Within rev-vdW-DF2, SiH3 adsorbed on Si-terminated IrSi(011) (axes b < a < c) carrying 10.2 preadsorbed F per nm² (slab area 1.57 × 10⁻¹⁴ cm² per cell) (remark: the surface itself rearranges; the layer rearranges into a lower form than its reference; an adsorbed state may be short-lived; the layer has a lower arrangement that the search missed; the search may have missed a lower arrangement of the layer; may include a further rebuilding of the surface) is found to have a nearest surface Ir distance from adsorbate Si of 2.37 angstrom, a nearest surface Ir distance from adsorbate H of 1.64 angstrom and a longest Si–H bond in the adsorbed species of 1.84 angstrom.
Within PBEsol ΔSCF on HSE06 geometries, an O atom (bonded to 2 Al at 1.70 to 1.72 Å with an angle of 132°; 2.9 Å from the defect's centre; 4.7 Å into the amorphous Al2O3 from the interface) at an O vacancy (charge +2; 1.9 Å into the amorphous Al2O3 from the interface) in a stack of amorphous Al2O3 film on bixbyite-phase In2O3(001) (remark: atoms' shifts narrowly missed their lab check; one small model of the interface; includes a wider rearrangement of the stack) is found to have a ΔBE (O 1s, same atom, with defect minus without) of -1.35 eV, an initial-state O 1s binding energy shift relative to the same atom in the defect-free structure of -1.33 eV and a final-state component of the O 1s CLS vs. the same atom in the defect-free cell of -0.02 eV.
Within rev-vdW-DF2, the band of the symmetric La-O stretch of OH bonded to La (one mode per cell) at the reacting site before the step La-O-H* + Hf(NMe2)4 → La-O-Hf(NMe2)3* + HNMe2 (earlier: LaCp3 binds at O-H and loses Cp as CpH, then H2O replaces the grafted group's Cp with OH, releasing CpH (twice)) on α-cristobalite SiO2(101) with a single-silanol density of 4.9 nm⁻² (computational cell 1.6 nm² in area) (remark: such values missed their lab check in r2SCAN+rVV10; other bonds also changed, which the equation doesn't show; less sure, as it couples to atoms that were held) is found to have an ω_harm of 494 1/cm.
a trivalent silicon defect (neighbors: 2 Ge + 1 Si) near the interface of Si-lattice-matched strained Si0.75Ge0.25(001) with a HfO2-on-SiO2 dielectric (0.6 Å into the Si0.75Ge0.25 from interface 4, the lower (001) face of Si0.75Ge0.25 against SiO2, total charge +1, reaction: Si-H → H in one of that atom's back bonds) was studied in r2SCAN + harmonic transition-state theory (remark: one path at one site in one model; a carrier stays in the bands, so the reacting atoms have another charge; only H's modes are counted; no tunnelling; the same calculation in HSE06 missed its lab check), where its forward H/D kinetic isotope effect at 125 °C equals 1.8, its forward H/D kinetic isotope effect at 400 °C equals 1.6, its KIE (kH/kD) of the reverse reaction at 125 °C equals 1.3 and its KIE (kH/kD) of the reverse reaction at 400 °C equals 1.4.